Computed values

InGaAsSb [P4mm], (110) surface, 10.8 Å film by HSE06 hybrid DFT -> calculated band-gap energy 0.00 eV
Si4Zr5 [P6_3/mcm], germanium replacing silicon (Ge_Si) (13-fold site), 1 in 16 by vdW-DF-cx (remark: doubtful: it includes the strain energy of another functional's geometry) -> substitutional energy -0.02 eV
ordered CdS0.5Se0.5 [I4_1/amd] by r2SCAN meta-GGA -> length of lattice vector a 5.576 Å, unit-cell parameter c 11.13 Å
LaP2Rh2 [P3_221], neutral rhodium-on-phosphorus antisite (Rh_P), 30-atom cell by DFT (PBEsol) -> density of states N(E) averaged over approximately E_F ± 0.4 eV 0.483 states/eV per atom